{"compound": "Rb2LiGaBr6", "space_group": "Fm-3m", "method": "HSE06 under pressure (with r2SCAN+rVV10's cells and pressures)", "HSE06 bandgap deformation potential dE_g/dlnV [eV]": -0.43, "dE_g/d ln V of the lowest direct gap (HSE06) [eV]": -0.43}
{"compound": "K₂NaS₃", "space_group": "Amm2", "method": "HSE06 under pressure (with r2SCAN+rVV10's cells and pressures)", "HSE06 bandgap deformation potential dE_g/dlnV [eV]": 0.57, "dE_g/d ln V of the lowest direct gap (HSE06) [eV]": 0.06}
{"compound": "RbCdBrCl₂", "space_group": "P4/mbm", "method": "HSE06 under pressure (with PBEsol's cells and pressures)", "HSE06 bandgap deformation potential dE_g/dlnV [eV]": -3.65, "dE_g/d ln V of the lowest direct gap (HSE06) [eV]": -3.64}
{"compound": "Sn₅N₂Se₁₀", "space_group": "I4̄", "method": "HSE06, on r2SCAN's cells", "HSE06 bandgap deformation potential dE_g/dlnV [eV]": 1.34}
{"compound": "NaTl2ScBr6", "space_group": "Fm-3m", "method": "HSE06 under pressure (with r2SCAN+rVV10's cells and pressures)", "HSE06 bandgap deformation potential dE_g/dlnV [eV]": 0.13, "dE_g/d ln V of the lowest direct gap (HSE06) [eV]": -0.19}
{"compound": "antifluorite K2PtCl6", "space_group": "Fm-3m", "method": "HSE06 under pressure (with r2SCAN+rVV10's cells and pressures)", "HSE06 bandgap deformation potential dE_g/dlnV [eV]": 2.05, "dE_g/d ln V of the lowest direct gap (HSE06) [eV]": 2.05}
{"compound": "Rb₄Tl₄ZnO₅", "space_group": "I4̄", "method": "HSE06, on r2SCAN+rVV10's cells", "HSE06 bandgap deformation potential dE_g/dlnV [eV]": 3.23, "HSE06 bandgap pressure coefficient dE_g/dP [meV per GPa]": -205.0}
{"compound": "antifluorite K₂O", "method": "HSE06 under pressure (with r2SCAN's cells and pressures)", "HSE06 bandgap deformation potential dE_g/dlnV [eV]": -4.01, "dE_g/d ln V of the lowest direct gap (HSE06) [eV]": -5.54}
{"compound": "K₃CuTe₂", "space_group": "R32", "method": "HSE06 under pressure (with r2SCAN's cells and pressures)", "HSE06 bandgap deformation potential dE_g/dlnV [eV]": -2.43, "dE_g/d ln V of the lowest direct gap (HSE06) [eV]": -2.93}
{"compound": "RbAgF2", "space_group": "Cmcm", "method": "HSE06, on r2SCAN's cells", "HSE06 bandgap deformation potential dE_g/dlnV [eV]": 2.52, "HSE06 bandgap pressure coefficient dE_g/dP [meV per GPa]": -84.2}
{"compound": "Rb₂LiRhBr₆", "space_group": "Fm3̄m", "method": "HSE06 under pressure (with r2SCAN+rVV10's cells and pressures)", "HSE06 bandgap deformation potential dE_g/dlnV [eV]": 0.48, "dE_g/d ln V of the lowest direct gap (HSE06) [eV]": 0.40}
{"compound": "CsCu2I3", "space_group": "Cmcm", "method": "HSE06 under pressure (with r2SCAN's cells and pressures)", "HSE06 bandgap deformation potential dE_g/dlnV [eV]": -0.56, "dE_g/d ln V of the lowest direct gap (HSE06) [eV]": -0.56}